When a Si atom (in F2Si; bonded to 2 F, and to N and Si of the surface) of reacted SiF2 (turned into F2H2NSi (with NH2 from the slab, on Si)) on (0001) surface of β-Si3N4 with NH2 and NH coverages of 6.0 and 6.0 nm⁻² (areal coverage of 0.67 per square nanometer) is calculated with r2SCAN ΔSCF on r2SCAN+rVV10 geometries (remark: its lab check passed, but had no case like this; other products may be lower), the core-level Si 2p3/2 binding energy (from the vacuum level of the adsorbate-free surface, calibrated to one measured line) is 105.99 eV, the core-level Si 2p3/2 binding-energy shift (relative to the substrate's own line) is 1.32 eV, the initial-state part of the Si 2p3/2 shift (relative to the substrate's own line) is 0.79 eV and the final-state (screening) part of the Si 2p3/2 shift (relative to the substrate's own line) is 0.53 eV.

We ran r2SCAN meta-GGA on H interstitial in an amorphous In-Ga mixed oxide (In:Ga = 1:5 by moles of metal) (H attached to In at a distance of 1.76 Å, q = -1, no O closer to H than the one at 2.58 Å) (remark: a learned potential made the glass; this method's wavenumbers just missed their lab check) and found that its highest harmonic wavenumber of H is 1657 cm-1 and its Bader charge of H is -0.40 e.

When butanethiol adsorbed on Si-H-terminated α-cristobalite SiO2(101) (4.9 groups/nm²) (surface cell area 1.63 nm²) is calculated with transition-state theory on HSE06-D3(BJ)//r2SCAN+rVV10 (remark: not checked against measurements), the log10 of the rate constant of molecular desorption in s⁻¹ (150 °C) is 12.0 and the log10 of the rate constant of molecular desorption in s⁻¹ (250 °C) is 12.9.

We ran LAK on r2SCAN geometries on an O atom (bonded to 1 In and 2 Zn; to 1 In and 3 Zn without the defect; 2.76 Å from the defect) at an O vacancy (charge +2; the missing O was bonded to 1 In, 1 Ga and 1 Zn; nearest metals Zn at 2.0 Å, In at 2.3 Å, Ga at 2.5 Å, Zn at 3.1 Å and In at 3.3 Å) in amorphous InGaZnO4 (cooled at 270 K/ps) (remark: such values missed their lab check; a learned potential made the glass; the sign means little, as η is near 1) and found that its quadrupole coupling C_Q of ¹⁷O is -5.23 MHz.

When the reaction H2O(g) → O(surface) + H2(g) on initially bare Cu(110), after adsorbing 8.4 O per nm² (0.72 nm² cell) is calculated with rev-vdW-DF2//r2SCAN+rVV10 (remark: r2SCAN+rVV10 missed its lab check; a rebuilt layer, which a real surface needn't reach), the mean reaction energy (from zero up to this coverage) is 0.55 eV.

We ran RPA@PBEsol//r2SCAN+rVV10 on RuO4 adsorbed on bare anatase TiO2(101) (coverage 0.86 per nm², intact) (remark: not checked against measurements) and found that its adsorption energy (negative if bound) is -0.62 eV.

We ran DFT-LDA on polar orthorhombic (Pca21) ZrO2 with Mg on 3.12% of the cation sites and compensating vacancies on 1.56% of the O sites ((111) film at -1% biaxial strain, one quasi-random Zr31MgO63 cell, lowest unconstrained path found for polarization reversal in 32 formula units) (remark: not checked against measurements) and found that its switching barrier is 20.9 meV per formula unit.

When O interstitial in amorphous In-Ga-Zn-O (In:Ga:Zn = 2:1:1) (peroxide site, bond lengths at q = 0: O(1)–Ga 2.05 Å, O(1)–In 2.49 and 2.60 Å, O(2)–In 2.15 and 2.21 Å) is calculated with HSE06 (relaxed in HSE06) (remark: a learned potential made the glass; not checked against measurements, and a related check on crystals missed; one site in one model; includes a lasting rearrangement of the glass), the effective correlation energy U is -1.45 eV.

When C on In's site at the antiphase boundary on (110) in InAs in F-43m (after sliding sideways from the ideal structure, charge +1) is calculated with HSE06 on r2SCAN geometries (remark: not checked against measurements; the reference site may not be converged), the segregation energy (on the site nearest the fault plane, negative if bound) is -0.852 eV.

We ran DLPNO-CCSD(T)/CBS//B3LYP-D4 plus ωB97M-V/SMD solvation on OH⁻ attack on PH(O)(OCH2CH3)-OCH2CH3 in aqueous solution with P–O bond cleavage (associative pathway, 3 additional explicit waters, etchant concentration 1 mol/L) (remark: this method missed its lab check) and found that its Gibbs energy of the reactant complex relative to the separated reactants (25 °C) is 30.7 kJ/mol, its Gibbs energy of the first transition state relative to the separated reactants (P-O forms, 25 °C) is 71.2 kJ/mol, its Gibbs energy of the intermediate relative to the separated reactants (adduct, 25 °C) is 48.2 kJ/mol, its Gibbs energy of the second transition state relative to the separated reactants (P-O breaks and 2 H transfers, 25 °C) is 58.5 kJ/mol and its Gibbs energy of the product complex relative to the separated reactants (25 °C) is -68.1 kJ/mol.

When BuSH adsorbed on bare RuAl(110) (coverage 1.00 per nm², reacted: split into C4H9S (on Ru) and H (on Ru), 1 S-H bond opened) is calculated with r2SCAN+rVV10 (remark: this method missed its lab check; other products may be lower), the reactive adsorption energy from the gas (negative if exothermic) is -3.36 eV.

We ran r2SCAN meta-GGA on the 32 In atoms in amorphous In-Ga-Zn oxide (In:Ga:Zn = 4:2:3) (defect-free, quenched sample 4) (remark: not checked against measurements; a learned potential made the glass) and found that its mean initial-state In 1s binding-energy shift (of the 14 bonded to 5 O, relative to the mean of all) is 0.06 eV and its mean initial-state In 1s binding-energy shift (of the 17 bonded to 6 O, relative to the mean of all) is -0.09 eV.

When the gas-phase reaction Zr(NMe2)4 + HF → ZrF(NMe2)3 + HNMe2 is calculated with transition-state theory on r2SCAN-D4//PBE0-D3(BJ) (remark: not checked against measurements; the reactants first form a complex; the barrier from the reactants' complex may be much higher; at the collision or kT/h limit), the log10 of the rate per molecule in s⁻¹ under 100 Pa of the co-reactant (300 °C) is 6.9 and the log10 of the rate per molecule in s⁻¹ under 100 Pa of the co-reactant (400 °C) is 6.9.

We ran PBE0-D4//rev-vdW-DF2 on the sublimation Os2(C5HF6N2)2(CO)6(s) → Os2(C5HF6N2)2(CO)6(g) (C5HF6N2 has SMILES FC(F)(F)c1cc(C(F)(F)F)[n-]n1) (crystal of discrete molecules packed in P-421m, 2 f.u. in the primitive cell) (remark: the same calculation in rev-vdW-DF2 missed its lab check on differences between like compounds) and found that its static sublimation energy (no vibrations) is 117.9 kJ/mol, its sublimation enthalpy at 298 K is 113.2 kJ/mol and its D4 dispersion part of the static sublimation energy is 137.9 kJ/mol.

We ran HSE06 hybrid DFT on a HfO2/Ge(001) stack (interface 1, the upper (001) face of Ge against HfO2) (remark: one small model of the interface; this method missed its lab check) and found that its valence band offset (VBM of Ge less that of amorphous HfO2) is 1.89 eV and its conduction band offset (CBM of amorphous HfO2 less that of Ge) is 3.00 eV.

When the Ti adatom on freestanding monolayer β-antimonene is calculated with rev-vdW-DF2, the most stable charge with Fermi level in mid gap is 0.00 e.

When an O atom (bonded to 3 In; 2.94 Å from the defect) at interstitial H (charge -1; as H on metal; nearest metals In at 1.7 Å, In at 2.0 Å, In at 3.0 Å, In at 3.1 Å and In at 3.1 Å) in am-In2O3 is calculated with HSE06 on r2SCAN geometries (remark: such values missed their lab check; a learned potential made the glass; usually not the lowest form at this charge; includes a lasting rearrangement of the glass), the quadrupole coupling C_Q of ¹⁷O is 5.93 MHz.

We ran HSE06 hybrid DFT on polar Pca2₁ ZrO2 containing Co on 9.38% of cation sites together with compensating O-site vacancies on 4.69% of O sites (unstressed, one Zr29Co3O61 special quasi-random structure, single-domain, long axis labelled 1, positive 3 along the polarization relative to the fluorite parent phase) (remark: not checked against measurements) and found that its piezoelectric constant d33 is -0.4 pm/V, its piezoelectric constant d31 is -1.4 pm/V, its piezoelectric constant d32 is -2.3 pm/V, its piezoelectric constant d15 is -1.7 pm/V, its piezoelectric constant d24 is 8.3 pm/V and its piezoelectric constant d33,f of a clamped film (along c) is -1.68 pm/V.

When the reaction OH* + H2 → H* + H2O on OH-covered Cu2O(100) (5.6 bridging OH per nm²), a model for native Cu oxide (surface cell area 1.43 nm²) is calculated with r2SCAN+rVV10 (remark: not checked against measurements), the reaction energy (from the separated reactants to the separated products) is 0.10 eV.

When the reaction Rh(acac)(cod)* → Rh(cyclo[CH2CH2CHCHCH2CHCHCH])(acac)* + H* on Rh(111) precovered with 2.5 CH3 per nm² (1.57 nm² cell, acac: acetylacetonate, cod: 1,5-cyclooctadiene) is calculated with RPBE//rev-vdW-DF2 (remark: the search may have missed a lower arrangement of the layer), the energy of the transition state less that on the clean surface, both relative to the gas is 0.03 eV.

We ran LAK on r2SCAN geometries on a Zn atom (bonded to 4 O; 3.92 Å from the defect) at interstitial H (charge -1; as H on metal; nearest metals Zn at 1.7 Å, Zn at 1.8 Å, In at 2.1 Å, Zn at 3.1 Å and Zn at 3.7 Å) in amorphous InZnO_x (In/Zn = 1/2) (remark: such values missed their lab check; a learned potential made the glass; usually not the lowest form at this charge) and found that its quadrupole coupling C_Q of ⁶⁷Zn is -11.6 MHz.

When the gas-phase DEA reaction SbO2F + e⁻ → SbO2 + F⁻ is calculated with r2SCAN-D4//ωB97X-D3(BJ) (remark: not checked against measurements), the thermochemical threshold energy at 0 K is 0.38 eV.

When an O atom (bonded to 1 In, 1 Ga and 2 Zn at 1.89 to 2.23 Å) in amorphous In-Ga-Zn oxide (In:Ga:Zn = 3:1:1) (defect-free, quenched sample 3) is calculated with HSE06 on r2SCAN geometries (remark: such values missed their lab check; a learned potential made the glass), the quadrupole coupling C_Q of ¹⁷O is -1.98 MHz.

We ran r2SCAN+rVV10 on the band of the antisymmetric Ru-N stretch of NH bonded to N and two Ru (mixed with the skeletal bend at NH bonded to N and two Ru; one mode per cell) at the reacting site after the step N2H4 → NHNH2* + H* (N2H4 dissociates at a bond to H) on Ru(0001) with no preadsorbed species (1.0 nm² surface cell) (remark: not checked against measurements; the product may have lower forms) and found that its infrared intensity (per cell, field normal to the surface) is 0.0 km/mol.

We ran DD-PBE0 on HSE06 geometries on O on C's site next to a vacancy of C in 4H-SiC in P63mc (4H polytype, charge -1, spin 1/2, on the hexagonal site of C and the quasi-cubic site of C, about Cs symmetry, nucleus: Si with 3 C at 1.89 to 1.94 Å and 1 Si at 2.30 Å, 2.3 Å from the atom with the most spin) and found that its net spin on the atom (in its Voronoi cell) is 0.016 electrons.

We ran HSE06 hybrid DFT on Ge at the N position in gallium nitride (most stable configuration of each charge state) (remark: not checked against measurements) and found that its relaxation volume (charge -1, Fermi level at the valence band top) is 19.6 Å³, its relaxation volume (charge -1, Fermi level at the conduction band bottom) is 13.4 Å³, its slope of the formation energy with tensile biaxial strain in the (001) plane (charge -1, Fermi level at the valence band top) is -334 meV/% and its slope of the formation energy with tensile strain under uniaxial stress along [100] (charge -1, Fermi level at the valence band top) is -114 meV/%.

When a Si dangling bond (backed by two Si and one O) near the interface of SiO2 on Si0.75Ge0.25(001) strained to Si (0.7 Å into the Si0.75Ge0.25 from interface 2, total charge +1, reaction: Si-H + H in a bond of the channel → bare Si + H2) is calculated with r2SCAN meta-GGA (remark: one path at one site in one model; the H2 is bound to the site; the same calculation in HSE06 missed its lab check), the forward barrier is 0.99 eV, the reverse barrier is 0.57 eV and the reaction energy (final less initial state) is 0.43 eV.

When the fourth intermediate in the aqueous cleavage of the Si-O bond of SiF3-OSi(NH2)3 (a cluster model of silicon oxynitride) by HF (3 further explicit waters, etchant at 1 mol/L, associative path; at this point: adduct) is calculated with B3LYP-D4/C-PCM, the Si-O distance (bond to the leaving group) is 2.014 Å.

We ran r2SCAN meta-GGA on N at the O position in baddeleyite (zirconium dioxide) (most stable configuration of each charge state) (remark: the supercell may bias an open shell's anisotropy; not checked against measurements) and found that its slope of the formation energy with tensile biaxial strain in the (001) plane (charge +2, Fermi level at the valence band top) is -17 meV/% and its slope of the formation energy with tensile strain under uniaxial stress along [100] (charge +2, Fermi level at the valence band top) is 11 meV/%.

When CH3CCHC(ads) on NiSi(111) with Ni/Si termination is calculated with optB88-vdW//rev-vdW-DF2 (remark: the same calculation in rev-vdW-DF2 missed its lab check), the formation energy (against CH4(g) and H2(g)) is 3.76 eV.

We ran r2SCAN+rVV10 on halite-type Ga0.75Sc0.25N with yttrium replacing 16.7% of the host cations (stress-free, Ga28Sc12Y8N48 SQS supercell, one configuration) and found that its mean Bader charge of Ga is 1.65 e, its mean Bader charge of Sc is 1.92 e, its mean Bader charge of Y is 2.00 e and its mean Bader charge of N is -1.77 e.

We ran r2SCAN meta-GGA on an O atom (bonded to 1 In and 3 Zn; 3.20 Å from the defect) at an O vacancy holding one H (charge +1; as H on metal; the missing O was bonded to 4 Zn; nearest metals Zn at 1.9 Å, Zn at 2.0 Å, Zn at 2.0 Å, Zn at 2.8 Å and Zn at 3.1 Å) in amorphous InZnO_x (In/Zn = 1/5) (remark: not checked against measurements; a learned potential made the glass; without the cell's charged background, about 0.2 eV higher per unit of positive charge; with the core hole its sign may differ) and found that its initial-state O 1s binding-energy shift (relative to its element's mean in the defect-free film) is -0.06 eV and its initial-state O 1s binding-energy shift (relative to the same atom without the defect) is 0.03 eV.